Simulation summary

crystal, case, theory, remark, result
a-In–Ga–Zn–O with cation ratio In:Ga:Zn = 1:4:1, "12 In atoms, quenched structure 6, no defects", r²SCAN, not checked against measurements; a learned potential made the glass, rms deviation of per-atom initial-state In 1s shifts from their mean 0.31 eV; lowest initial-state In 1s core-level shift (CLS) with respect to the mean binding energy -0.53 eV; max. initial-state In 1s BE shift (vs. the mean of these In atoms) 0.59 eV
amorphous In-Ga-Zn oxide (In:Ga:Zn = 5:1:6), "In atom (bonded to 5 O at 2.09 to 2.29 Å), defect-free, quenched sample 6", HSE06 on r2SCAN geometries, "such values missed their lab check, which had only other elements; a learned potential made the glass", ¹¹⁵In quadrupolar coupling constant C_Q 219 MHz